Computed values

With r2SCAN+rVV10 with HSE06 band edges, we obtain for tetragonal CuGaS2(110)/cubic CdS(110) a valence offset (film less substrate) of 1.05 eV and a conduction offset (film less substrate) of 1.13 eV.
With r2SCAN+rVV10 with HSE06 band edges, we obtain for P-4m2 Ga2AsP(100) [zincblende (110)] on Cmcm AgCuS(010) a valence offset (film less substrate) of -0.129 eV and a conduction offset (film less substrate) of 0.502 eV.
Calculations on Fm-3m SrF2(111) on P63mc PbI2(0001) [4H polytype] with r2SCAN+rVV10 with HSE06 band edges yield a valence offset (film less substrate) of -3.22 eV and a conduction offset (film less substrate) of 3.65 eV.
Calculations on β-BaO2H2(001)/hexagonal GaN(10-10) with r2SCAN+rVV10 with HSE06 band edges yield a valence offset (film less substrate) of -1.77 eV and a conduction offset (film less substrate) of 1.51 eV.
Calculations on P-4m2 HgCdTe2(001) [zincblende (100)] on P42/mnm MgSb2O6(001), fit 2 with r2SCAN+rVV10 with HSE06 band edges yield a valence offset (film less substrate) of 1.68 eV and a conduction offset (film less substrate) of -1.16 eV.
Calculations on Fm-3m NaI(110) on Fd-3m Si(110), fit 2 with r2SCAN+rVV10 with HSE06 band edges yield a valence offset (film less substrate) of -1.91 eV and a conduction offset (film less substrate) of 1.44 eV.
With r2SCAN+rVV10 with HSE06 band edges, we obtain for cubic LaAlO3(110)/cubic SrTiO3(110) a valence offset (film less substrate) of -0.132 eV and a conduction offset (film less substrate) of 1.40 eV. Experimentally, the interface of SrTiO3 with LaAlO3 has a valence band offset of 0.35 eV (SrTiO3's edge is the higher, LaAlO3 film grown by molecular beam epitaxy on SrTiO3, core-level photoemission).
Calculations on hexagonal GaN(10-10)/cubic SrO(100) with r2SCAN+rVV10 with HSE06 band edges yield a valence offset (film less substrate) of 1.21 eV and a conduction offset (film less substrate) of -0.362 eV.